{"formula": "bixbyite In2O3(111) with a bridging hydroxyl coverage of 3.4 OH/nm²", "case": "reaction O-InMe2* + H2O2 → O-InMe(OMe)* + H2O (oxidant's insertion; following O-H* + InMe3 → O-InMe2* + CH4; the grafted In is bonded to one O and one OH of the surface), 1.78 nm² surface cell", "xc": "r²SCAN+rVV10", "remark": "not checked against measurements; a higher saddle may lie on the way; a lower path may exist; other bonds change too; the barrier may be largely the molecule's release from another site", "activation barrier (from the adsorbed state) [eV]": 1.27, "transition-state energy (relative to the separated reactants) [eV]": -0.22, "reverse barrier (from an intermediate) [eV]": 3.68}
{"formula": "alpha-cristobalite SiO2 (101) surface, single silanol coverage 4.9 /nm²", "case": "reaction O-Ni(C5H5)* + HCOOH → O-Ni(O2CH)* + CpH (co-reactant's ligand exchange; following O-H* + NiCp2 → O-Ni(C5H5)* + CpH; the grafted Ni is bonded to one O of the surface), 1.63 nm² surface cell", "xc": "RPBE//r²SCAN+rVV10", "remark": "r2SCAN+rVV10 missed its lab check on barriers; a barrierless path may exist; a higher saddle may lie on the way; a spin crossing wasn't calculated", "activation barrier (from the adsorbed state) [eV]": 0.86, "transition-state energy (relative to the separated reactants) [eV]": 0.80, "reverse barrier (from the adsorbed products) [eV]": 0.82}